[r²SCAN] intermetallic Ca2Pt3Ga4Sn (P-4m2): Pt–Ga nearest-neighbor distance = 2.45 angstrom, Ga–Sn nearest-neighbor distance = 2.69 angstrom, Ca–Ga nearest-neighbor distance = 3.22 angstrom
[r²SCAN+rVV10] RbCoNpS3 (P21/m): Co–S nearest-neighbor distance = 2.28 angstrom, Np–S nearest-neighbor distance = 2.69 angstrom, Rb–S nearest-neighbor distance = 3.34 angstrom
[r²SCAN+rVV10] C14H14Cl2FeN3O3 (P-1): H–O nearest-neighbor distance = 0.98 angstrom, H–C nearest-neighbor distance = 1.08 angstrom, C–O nearest-neighbor distance = 1.22 angstrom, N–C nearest-neighbor distance = 1.33 angstrom, N–Fe nearest-neighbor distance = 2.09 angstrom, Fe–Cl nearest-neighbor distance = 2.26 angstrom
[r²SCAN+rVV10] CsInH (R-3m): In–H nearest-neighbor distance = 1.91 angstrom, Cs–H nearest-neighbor distance = 3.04 angstrom
[r²SCAN] intermetallic Sr2LaCu9 (R-3m): Cu–Cu nearest-neighbor distance = 2.48 angstrom, La–Cu nearest-neighbor distance = 3.06 angstrom, Sr–Cu nearest-neighbor distance = 3.12 angstrom
[r²SCAN] cadmium gold fluoride (CdAu2F12) (C2/c): Au–F nearest-neighbor distance = 1.88 angstrom, Cd–F nearest-neighbor distance = 2.23 angstrom
[r²SCAN] PtIrO4 (P2/m): Ir–O nearest-neighbor distance = 1.96 angstrom, Pt–O nearest-neighbor distance = 1.99 angstrom
[r²SCAN+rVV10] Ag3I2Br2 (P-1): Ag–Br nearest-neighbor distance = 2.74 angstrom, Ag–I nearest-neighbor distance = 2.82 angstrom
[r²SCAN+U] Sr2MnGaO5 (Fmmm): Ga–O nearest-neighbor distance = 1.84 angstrom, Mn–O nearest-neighbor distance = 1.90 angstrom, Sr–O nearest-neighbor distance = 2.39 angstrom
[r²SCAN+rVV10] C15H16N4O4 (C2221): H–O nearest-neighbor distance = 0.98 angstrom, H–N nearest-neighbor distance = 1.03 angstrom, C–H nearest-neighbor distance = 1.08 angstrom, C–O nearest-neighbor distance = 1.24 angstrom, C–N nearest-neighbor distance = 1.29 angstrom, C–C nearest-neighbor distance = 1.38 angstrom
[r²SCAN] Co2PS3 (P21): S–S nearest-neighbor distance = 2.12 angstrom, P–S nearest-neighbor distance = 2.15 angstrom, Co–S nearest-neighbor distance = 2.25 angstrom, Co–P nearest-neighbor distance = 2.26 angstrom
[r²SCAN] intermetallic Ba6RhAu2 (Pnnm): Ba–Rh nearest-neighbor distance = 3.06 angstrom, Ba–Au nearest-neighbor distance = 3.29 angstrom
[r²SCAN] Sr4CaZn (P4/mmm): Sr–Zn nearest-neighbor distance = 3.40 angstrom, Sr–Sr nearest-neighbor distance = 3.70 angstrom, Ca–Ca nearest-neighbor distance = 4.03 angstrom
[r²SCAN+rVV10] rubidium sodium americium chloride (Rb2NaAmCl6) (C2/m): Am–Cl nearest-neighbor distance = 2.69 angstrom, Na–Cl nearest-neighbor distance = 2.72 angstrom, Rb–Cl nearest-neighbor distance = 3.25 angstrom
[r²SCAN] YIr3Al2 (P6/mmm): Ir–Al nearest-neighbor distance = 2.49 angstrom, Y–Al nearest-neighbor distance = 3.20 angstrom
[r²SCAN+U+rVV10] thallium manganese tin chloride (TlMnSnCl5) (C2/c): Mn–Cl nearest-neighbor distance = 2.37 angstrom, Sn–Cl nearest-neighbor distance = 2.73 angstrom, Tl–Cl nearest-neighbor distance = 3.05 angstrom
[r²SCAN] intermetallic Ta3Nb2Ru (Imma): Ta–Ru nearest-neighbor distance = 2.74 angstrom, Ta–Nb nearest-neighbor distance = 2.80 angstrom
[r²SCAN] intermetallic Fe5Co2 (C2/m): Fe–Co nearest-neighbor distance = 2.43 angstrom, Fe–Fe nearest-neighbor distance = 2.46 angstrom
[r²SCAN+rVV10] Ba2CuS2Br2 (I4/mmm): Cu–S nearest-neighbor distance = 2.32 angstrom, Ba–S nearest-neighbor distance = 3.16 angstrom, Cu–Br nearest-neighbor distance = 3.25 angstrom
[r²SCAN+rVV10] C15H13FO2 (P-1): H–O nearest-neighbor distance = 0.98 angstrom, C–H nearest-neighbor distance = 1.08 angstrom, C–O nearest-neighbor distance = 1.22 angstrom, C–C nearest-neighbor distance = 1.39 angstrom, C–F nearest-neighbor distance = 1.41 angstrom
[r²SCAN] intermetallic ScHf5Zr6 (Cmmm): Hf–Hf nearest-neighbor distance = 3.13 angstrom, Hf–Zr nearest-neighbor distance = 3.17 angstrom, Sc–Zr nearest-neighbor distance = 3.21 angstrom
[r²SCAN] intermetallic Mn6Rh5Pt (Cmmm): Mn–Rh nearest-neighbor distance = 2.62 angstrom, Mn–Pt nearest-neighbor distance = 2.65 angstrom
[r²SCAN+rVV10] C6H9N3OS (P21/c): H–N nearest-neighbor distance = 1.02 angstrom, H–O nearest-neighbor distance = 1.04 angstrom, C–H nearest-neighbor distance = 1.09 angstrom, C–N nearest-neighbor distance = 1.16 angstrom, C–O nearest-neighbor distance = 1.31 angstrom, C–C nearest-neighbor distance = 1.40 angstrom
[r²SCAN] platinum rhodium sulfide (PtRh5S8) (F-43m): Rh–S nearest-neighbor distance = 2.27 angstrom, Pt–S nearest-neighbor distance = 2.30 angstrom